Computed values

Within r2SCAN+rVV10, the reaction Cl* + H* → HCl(g) (recombinative desorption) at neighbouring atoms of two dimers in one row (Si-Cl and Si-H) on otherwise clean Si(001)-2×1 under −1.5% in-plane strain (surface supercell of 2.29 nm²) (remark: a state with two lone dangling bonds may have a lower, spin-polarized form) is found to have a ZPE contribution to the reaction energy, taken to the separated products of -0.08 eV.